Simulation summary

- W₂GeSi₃ in P2/m, point defect Si_Ge⁰, 24-atom cell, from the pure elements: SevenNet-0 (machine-learned potential) defect formation energy -0.6 eV
- MgIn₂TiN₄ in P6̄m2: PBEsol stiffness matrix element C33 193.7 GPa, stiffness matrix element C44 82.28 GPa, Poisson's ratio from the Hill-averaged bulk and shear moduli 0.351, speed of sound (longitudinal, polycrystalline) 6.249 km s⁻¹, transverse wave speed c_T in a polycrystalline solid 2.997 km s⁻¹, Debye temperature from elastic constants 424.6 K
- Al₂TeSe in R3m, isolated sheet, 3 layers: LDA energy of cleavage 0.2 J m-2
- WAlN2 in P3m1, (11-20) surface, 5.9 Å film: AM05 conduction band minimum below the vacuum level 3.4 eV